Calculated properties

| Compound | Symmetry | Method | E_form [eV/atom] |
|---|---|---|---|
| ScTiCr4 | I-4m2, No. 119 | DFT (r2SCAN) | 0.21 |